Calculated properties

| Compound | Functional | Remark | Enthalpy of reaction at 298 K [eV] |
|---|---|---|---|
| conversion of one MoF6(g) with 3 CH3CH(CH3)OH(g) to Mo(s), releasing 3 CH3C(CH3)O(g) and 6 HF(g) | ωB97M-V with measured sublimation enthalpies | this method missed its lab check | 1.23 |
| Ru(s) formation from RuO4(g) and 8 HCOOH(g) with 8 CO2(g), 4 H2(g) and 4 H2O(g) as by-products | ωB97M-V with measured sublimation enthalpies | this method missed its lab check | -10.34 |